| formula | system | theory | remark | lattice contribution to the thermal conductivity at 200 K [W/(m·K)] | lattice contribution to the thermal conductivity at 400 K [W/(m·K)] | lattice contribution to the thermal conductivity at 600 K [W/(m·K)] |
|---|---|---|---|---|---|---|
| monoclinic Ga$_2$O$_3$ | gallium-site palladium, q = +1 defects on Ga(oct) sites at 1E20/cm³, excl. free-carrier scattering, directional avg. | PBEsol (partly with r2SCAN force constants) + T-matrix and Boltzmann transport | the same calculation in r2SCAN missed its lab check on dopants that give free carriers; the defect's scattering is probably a little low | 26.0 | 11.7 | 7.63 |